DFT results

reaction NH* + O* → OH* + N* on Ni/Si-terminated NiSi(010) (axes b < a < c) by harmonic transition-state theory on rev-vdW-DF2 (remark: this method missed its lab check on barriers) → log10(k_f/s⁻¹) at 200 °C, per site at unit coverages -2.3, log10(k_f/s⁻¹) at 300 °C, per site at unit coverages 0.4, log10(k_f/s⁻¹) at 400 °C, per site at unit coverages 2.3, log10 k_b (s⁻¹ per site, unit coverages) at 300 °C 5.2
reaction Co(iPr-amd)* → Co(CH3CH(CH2)NC(CH3)NCH(CH3)CH3)* + H* on Co(0001), iPr-amd: N,N'-diisopropylacetamidinate by rev-vdW-DF2 (remark: this method missed its lab check) → activation energy (E_a) relative to the adsorbed reactant state 0.87 eV
bare, unpassivated (110) RuAl, surface Ru atom (bonded to 6 Al and 4 Ru, and to Cl of the adsorbate; level with the adsorbate-free surface's top heavy atom; one of 2 alike) beside reacted HfCl4 (split into Cl3Hf (on Al and Ru) and Cl (on Al and Ru)), coverage = 1.00/nm2 by RPBE ΔSCF on r2SCAN+rVV10 geometries (remark: its lab check passed, but had no case like this; its calibration, in a metal, may not carry over; other products may be lower) → E_B(Ru 3d5/2) (E_F = 0, calibrated to one experimental line) 278.67 eV
the gas-phase dissociation AlH(NHMe)⁻ → AlH + NHMe⁻ by ωB97M-V//ωB97X-D3(BJ) (remark: not checked against measurements) → E_diss at 0 K 3.28 eV
gas-phase reaction AsMe2Cl → AsMe2 + Cl by PBE0-D3(BJ) → As-Cl bond length to the leaving ligand in the reactant 2.203 Å, overall Wiberg-Mayer bond order between the leaving ligand and the rest of the complex 0.86, relaxed force constant of the cleaved bond, before cleavage 214 N/m, Bader charge of the leaving ligand in the reactant -0.53 e, electronic bond dissociation energy without fragment relaxation 346 kJ/mol
hydrogen-terminated silicon (111) surface with a single hydrogen atom on every outermost silicon atom, ordered monolayer of the alkene C6H12 (Si-H* + R-CH=CH2 → Si-CH2CH2R*, R = butyl), 3.13 molecules/nm², 2 per cell by rev-vdW-DF2 (remark: this kind of calculation missed its lab check) → z_max(molecules) − z_max(uncoated surface), excluding H atoms 6.3 Å
otherwise H-covered Si(001)-2×1, with one C atom in the nearest like top site that isn't bonded to the site, reaction Si2H6(g) → SiH3* + SiH3* (dissociative adsorption) at the two atoms of one dimer (bare Si and bare Si), 2.36 nm² cell by rev-vdW-DF2//r2SCAN+rVV10 (remark: not checked against measurements) → adsorption energy before reaction (negative if bound) -0.39 eV, reaction energy relative to the separated reactants -2.46 eV
amorphous SiO2 with 4.1 OH per nm², reaction O-H* + RuCp2 → O-Ru(C5H5)* + CpH (RuCp2 = bis(cyclopentadienyl)ruthenium), 1.45 nm² cell by ωB97M-V//r2SCAN+rVV10 (remark: r2SCAN+rVV10 missed its lab check on barriers; one patch of a glass that a learned potential made; the adsorbed and transition states count from slightly different forms of the surface; the reference surface relaxed to a lower form; the slab has a lower form) → activation energy from the adsorbed state 1.87 eV